* trigonal AuNiSb2 (P-3m1): GGA-PBEsol average volume per atom 19.9 Å³/atom
* PdAuIn2 (P-3m1), -3% biaxial strain in the (0001) plane: LDA average volume per atom 19.9 Å³/atom
* hexagonal Sc3Pb (P63/mmc): HISS average volume per atom 23.6 Å³/atom
* cubic Au4In7Pd (P-43m): MS-PBEl average volume per atom 22.7 Å³/atom